Computed values

Within r2SCAN, a Zn atom (bonded to 4 O; 2.74 Å from the defect) at an O vacancy (charge +2; the missing O was bonded to 1 In and 2 Ga; nearest metals In at 2.4 Å, Ga at 2.4 Å, Zn at 2.7 Å, Zn at 2.8 Å and Zn at 3.0 Å) in amorphous phase of In-Ga-Zn-O with 1:2:1 cation stoichiometry (remark: not checked against measurements; a learned potential made the glass; without the cell's charged background, about 0.2 eV higher per unit of positive charge; with the core hole its sign may differ) is found to have an initial-state Zn 1s core-level shift (CLS) from the mean Zn binding energy in the defect-free film of -0.42 eV and an initial-state Zn 1s core-level binding energy shift relative to the same atom in the defect-free structure of 0.04 eV.